First-principles data

Compound & System & Functional & Remark & Oxygen-17 quadrupolar coupling C_Q [MHz] \\
\hline
InGaZnO$_{4}$ quenched into the amorphous state at 270 K ps⁻¹ & O atom (bonded to 2 In and 2 Zn; 2.56 Å from the defect) at interstitial H (charge +1; as a hydroxyl; nearest metals In at 2.6 Å, In at 2.7 Å, In at 2.8 Å, Ga at 2.8 Å and Zn at 2.9 Å) & HSE06 on r2SCAN geometries & such values missed their lab check; a learned potential made the glass; includes a lasting rearrangement of the glass & 3.50 \\